Calculated properties

Ir7Er3CaSi7 in P4/nmm, tetragonal | r2SCAN meta-GGA | volume: 16.8 Å³/atom
AlRb3O3 in P-1, triclinic | r2SCAN meta-GGA | volume: 20.6 Å³/atom